Within r2SCAN+rVV10, the reaction Ru(EtCp)2 → C14H17Ru* + H* (by C-H scission; Ru(EtCp)2 = bis(ethylcyclopentadienyl)ruthenium) at a full inhibitor layer of isopropanol (bound by iPrOH → C3H7O* + ½ H2; 3.4 per nm²) on bare Cu(111) (1.48 nm² cell) (remark: the inhibitors move aside, over an unknown barrier) is found to have a transition-state Bader charge of the reacting Cu atom of 0.19 e, a transition-state Bader charge of the reacting C atom of -0.28 e and a transition-state Bader charge of the reacting H atom of -0.08 e.